| Compound | Case | Theory | Remark | Rice-Wang change in cleavage work per impurity atom (negative when embrittling), impurity at its minimum-energy site on either cleaved surface [eV] |
|---|---|---|---|---|
| S at the Σ13 (510)[001] symmetric tilt grain boundary in bcc Mo | one solute atom per 0.76 nm² | DFT-PBEsol | only its sign in r2SCAN was checked against measurements | -1.82 |